DFT results

Calculations on the reaction [Si(OH)4] + C7H6O3 ⇌ [Si(C7H5O3)(OH)3] + H2O in aqueous solution (ligand, in any protonation state: salicylate) with ωB97M-V/C-PCM//B3LYP-D4 with no outer waters (remark: not checked against measurements, and ωB97M-V/SMD's mean absolute error on binding constants is 8.1 log units) yield a log10 of the equilibrium constant at 25 °C of -3.2.

Calculations on the complexation equilibrium [SnCl(OH)3(H2O)2] + H⁺ + Cl⁻ ⇌ [SnCl2(OH)2(H2O)2] + H2O in aqueous medium with ωB97M-V/C-PCM//B3LYP-D4 with no outer waters and a literature proton hydration energy (remark: not checked against measurements, and ωB97M-V/SMD's mean absolute error on binding constants is 8.1 log units) yield a log10 of the equilibrium constant at 25 °C of 3.3.

With ωB97M-V/SMD//B3LYP-D4 with 12 explicit outer waters, we obtain for [Ge(C2O4)(OH)2(H2O)2](aq) + C2H2O4 ⇌ [Ge(C2O4)2(H2O)2](aq) + 2 H2O (ligand, in any protonation state: oxalate) (remark: not checked against measurements, and ωB97M-V/SMD's mean absolute error on binding constants is 1.8 log units) a log10 of the equilibrium constant at 25 °C of 5.9 and a standard Gibbs energy of reaction at 25 °C of -33.4 kJ/mol.

Calculations on the reaction [SiF(OH)4]⁻ + HF ⇌ [SiF2(OH)3]⁻ + H2O in aqueous solution with LC-ωPBE-D3(BJ)/SMD//B3LYP-D4 with no outer waters (remark: not checked against measurements, and ωB97M-V/SMD's mean absolute error on binding constants is 8.1 log units) yield a log10 of the equilibrium constant at 25 °C of 11.4.

With r2SCAN-D4/SMD//B3LYP-D4 with no outer waters and a literature proton hydration energy, we obtain for the aqueous equilibrium [TiO(H2O)5]²⁺ + NO3⁻ + H⁺ ⇌ [Ti(NO3)(OH)(H2O)4]²⁺ + H2O (ligand, in any protonation state: nitrate) (remark: not checked against measurements, and ωB97M-V/SMD's mean absolute error on binding constants is 8.1 log units) a log10 of the equilibrium constant at 25 °C of -3.4.

Calculations on the reaction [MoO2(OH)2(H2O)] + C6H6O3 ⇌ [MoO2(C6H5O3)(OH)(H2O)] + H2O in aqueous solution (ligand, in any protonation state: maltolate) with r2SCAN-D4/SMD//B3LYP-D4 with no outer waters (remark: not checked against measurements, and ωB97M-V/SMD's mean absolute error on binding constants is 8.1 log units) yield a log10 of the equilibrium constant at 25 °C of 6.7.

Calculations on ligand exchange between [SiO2(OH)2]²⁻ and C6H6O2 in water (yielding [SiO(C6H4O2)(OH)2]²⁻ + H2O) (ligand, in any protonation state: catecholate) with PBE0-D3(BJ)/SMD//B3LYP-D4 with 12 explicit outer waters (remark: not checked against measurements, and ωB97M-V/SMD's mean absolute error on binding constants is 1.8 log units) yield a log10 of the equilibrium constant at 25 °C of 1.8.

Calculations on [Ti(OH)4(H2O)2](aq) + C10H16N2O8 ⇌ [Ti(C10H12N2O8)(H2O)](aq) + 5 H2O (ligand, in any protonation state: ethylenediaminetetraacetate) with PBE0-D3(BJ)/SMD//B3LYP-D4 with no outer waters (remark: not checked against measurements, and ωB97M-V/SMD's mean absolute error on binding constants is 8.1 log units) yield a log10 of the equilibrium constant at 25 °C of 29.1.

Calculations on the aqueous equilibrium [Sn(OH)6]²⁻ + HF ⇌ [SnF(OH)5]²⁻ + H2O with ωB97M-V/SMD//B3LYP-D4 with 12 explicit outer waters plus a DLPNO-CCSD(T) correction found without them (remark: not checked against measurements, and ωB97M-V/SMD's mean absolute error on binding constants is 1.8 log units) yield a log10 of the equilibrium constant at 25 °C of 6.8.

With PBE0-D3(BJ)/SMD//B3LYP-D4 with no outer waters, we obtain for the reaction [TiO(C3H2O4)(H2O)3] + C3H4O4 ⇌ [Ti(C3H3O4)2(OH)2(H2O)] + H2O in aqueous solution (ligand, in any protonation state: malonate) (remark: not checked against measurements, and ωB97M-V/SMD's mean absolute error on binding constants is 8.1 log units) a log10 of the equilibrium constant at 25 °C of 2.0.

Calculations on the complexation equilibrium [Ti(OH)4(H2O)2] + H⁺ + Br⁻ ⇌ [TiBr(OH)3(H2O)2] + H2O in aqueous medium with r2SCAN-D4/SMD//B3LYP-D4 with 12 explicit outer waters (remark: not checked against measurements, and ωB97M-V/SMD's mean absolute error on binding constants is 1.8 log units) yield a log10 of the equilibrium constant at 25 °C of -3.9.

With ωB97M-V/C-PCM//B3LYP-D4 with no outer waters, we obtain for [Sn(OH)4(H2O)2](aq) + C6H6O2 ⇌ [Sn(C6H4O2)(OH)2(H2O)2](aq) + 2 H2O (ligand, in any protonation state: catecholate) (remark: not checked against measurements, and ωB97M-V/SMD's mean absolute error on binding constants is 8.1 log units) a log10 of the equilibrium constant at 25 °C of 4.5.